Calculated properties

| formula | case | theory | remark | bond distance R(Al–H) [Å] | lower end of the Al–Al bond-length range [Å] | length of the longest aluminum–aluminum bond [Å] |
|---|---|---|---|---|---|---|
| bare Al(111) | surface Al atom (bonded to H and 6 Al; 0.4 Å above the adsorbate-free surface's top heavy atom) beside reacted HCl (split into Cl (on Al) and H (on Al)), coverage 0.91 per nm² | r2SCAN+rVV10 | other products may be lower | 1.61 | 2.85 | 2.86 |